Simulation summary

Pb2HfTiO6 (space group P4mm, #99), Al_Pb, 1 in 8 | PBE | substitution energy E_sub -0.8 eV